Calculations on In4Ga4SSe7 (P3m1) (+1.5% biaxial strain in the (0001) plane) with SevenNet-l3i5+D3(BJ) (machine-learned potential) yield an energy difference ΔE with respect to the unstrained lattice of 3.287 meV per atom and an average of the two in-plane principal stresses (tension taken as positive) of 1.283 GPa.
With PBE+D3(BJ), we obtain for TiVS2Se2 (P2/m, No. 10) a density of states within about 0.2 eV of the Fermi energy of 0.567 states/eV per atom, a spin polarization around the Fermi energy of 25.92 % and a largest single-site spin moment (m_max) of 0.515 μB.
Calculations on Pd5CaSe (P4/mmm, No. 123) with DFT-PBEsol yield an elastic tensor component C33 of 188.9 GPa, an elastic tensor component C44 of 45.96 GPa, a polycrystalline Poisson's ratio ν (Hill average) of 0.348, a longitudinal sound speed in the polycrystalline material of 4.508 km/s, an isotropic aggregate VS of 2.177 km/s and an elastic-constant Debye temperature TD of 285.7 K.
With DFT (r2SCAN), we obtain for HfTi3N4 (R-3m, No. 166) (+1% axial strain in the [0001] direction) a density of states within about 0.2 eV of the Fermi energy of 0.373 states/eV per atom, an energy difference ΔE with respect to the unstrained lattice of 1.234 meV per atom and an axial stress under uniaxial loading (tensile positive) of 4.123 GPa.